(101)-oriented alpha-cristobalite SiO$_{2}$ with 4.9 Q3 Si-OH surface sites per nm², band of the O-H stretch of weakly hydrogen-bonded OH bonded to Si (the higher in wavenumber of 2 such; 3 modes per cell) at the reacting site before the step O-HfCl3* + Me2NNH2 → O-HfCl2(NHNMe2)* + HCl (earlier: HfCl4 binds at O-H and loses Cl as HCl), cell covering 1.6 square nanometres by PBEsol (remark: such values missed their lab check in r2SCAN+rVV10) → intensity-weighted centroid of the harmonic frequencies 3593 cm^-1
gaseous PdBr, name: palladium monobromide by binary-encounter-Bethe (BEB) theory on G0W0 levels//ωB97X-D3(BJ) (remark: not checked against measurements) → σ$_{max}$ (total electron-impact ionization) 11.2 Å², electron ionization (EI) cross-section peak energy 68 eV
aqueous cleavage of the Si-Si bond of SiF3-SiH2PH2 (a cluster model of phosphorus-doped silicon) by water, +3 explicit H2O, pure H2O, associative by LC-ωPBE-D3(BJ)/SMD//B3LYP-D4 (remark: this method missed its lab check) → Gibbs free energy barrier at 25 °C (largest rise from the reactants or any preceding minimum) 103.4 kJ mol⁻¹, base-10 logarithm of the per-bond Eyring rate (s⁻¹) in neat water at 25 °C -5.3
a-In–Ga–Zn–O with cation ratio In:Ga:Zn = 3:1:1, O atom (bonded to 2 In, 1 Ga and 1 Zn; to 1 In, 1 Ga and 1 Zn without the defect; 3.42 Å from the defect) at interstitial H (charge -1; as a hydroxyl; nearest metals Ga at 2.4 Å, Zn at 2.5 Å, In at 2.6 Å, In at 2.8 Å and In at 2.9 Å) by LAK on r2SCAN geometries (remark: such values missed their lab check; a learned potential made the glass; it may ionize in a larger cell; metals trap two of the electrons, and in HSE06 such forms are almost never as stable as charge +1; includes a lasting rearrangement of the glass) → electric quadrupole coupling constant C_Q of the O-17 nucleus 3.73 MHz